| crystal | space group | system | method | remark | M$_{tot}$ per cell [Bohr magnetons] | largest local magnetic moment (spin contribution) [Bohr magnetons] |
|---|---|---|---|---|---|---|
| cubic Y2O3 | Ia-3 | H substituting for O, 1 in 24 | AM05 | - | 1 | 0.229 |
| HfSn$_2$S$_6$ | - | Bi dopant on a Sn site in a sheet, substitution level 1/8 | LDA | doubtful | 0.465 | 0.040 |